| formula | symmetry | method | remark | result |
|---|---|---|---|---|
| tetragonal ordered Zr0.75Ti0.25CoSi | I4mm, #107 | SCAN | doubtful: it includes the strain energy of another functional's geometry | ZrCoSi–TiCoSi mixing energy (P4/nmm endmembers as reference) 14.74 meV/atom |
| Cu2CdTiS2Se2 | Fmm2 | PET-OMat-S (machine-learned potential) | - | incompressibility 65 GPa |